Calculated properties

triclinic Au₄Se₄Br₃Cl [P1, #1] | r2SCAN+D3(BJ) | average Br nearest-neighbor distance 2.451 Å
triclinic H₂InI₃Br₂ [P1, #1] | r2SCAN+D3(BJ) | average Br nearest-neighbor distance 2.018 Å
triclinic Tl₂In₂BrCl₅ [P1, #1] | DFT (PBEsol) | average Br nearest-neighbor distance 2.674 Å